Calculated properties

(101) surface of α-cristobalite SiO₂ with a single-silanol density of 4.9 nm⁻², etch step (*O)3Si(CH3) + HF(g) + H2O(g) → (*O)2SiF(CH3) + *OH + H2O(g) (HF breaking the Si-O back bond, with H2O as the proton's relay), in-plane cell area of 1.63 nm² by HSE06-D3(BJ)//r2SCAN+rVV10 → calculated Eg of the thin slab before reaction, surface states included 7.57 eV, slab valence band maximum (VBM) including surface states, relative to vacuum, before reaction -8.83 eV, lowest unoccupied level of the slab relative to the vacuum level before reaction -1.27 eV, calculated E_LUMO − E_HOMO of the reacted thin slab (surface states counted, any gas product removed) 7.30 eV, position of the slab's highest occupied electronic level after the step and loss of any gaseous product (vacuum level set to zero) -8.56 eV, bottom of the slab's unoccupied states relative to vacuum at the end of the step, with any evolved gas removed -1.26 eV
(0001) surface of β-Si₃N₄ terminated by OH (6.0 nm⁻²) and NH (6.0 nm⁻²), etch step (*N)SiF3 + HF(g) → *NH + SiF4(g) (HF breaking the last Si-N back bond; once the site has reacted with 2 HF), in-plane cell area of 1.50 nm² by HSE06-D3(BJ)//r2SCAN+rVV10 (remark: one edge is a state of the slab's back; the reference surface relaxed to a lower form; the surface is metastable, as it has a lower form) → calculated Eg of the thin slab before reaction, surface states included 5.02 eV, slab valence band maximum (VBM) including surface states, relative to vacuum, before reaction -7.38 eV, lowest unoccupied level of the slab relative to the vacuum level before reaction -2.36 eV, calculated E_LUMO − E_HOMO of the reacted thin slab (surface states counted, any gas product removed) 5.02 eV, position of the slab's highest occupied electronic level after the step and loss of any gaseous product (vacuum level set to zero) -7.06 eV, bottom of the slab's unoccupied states relative to vacuum at the end of the step, with any evolved gas removed -2.04 eV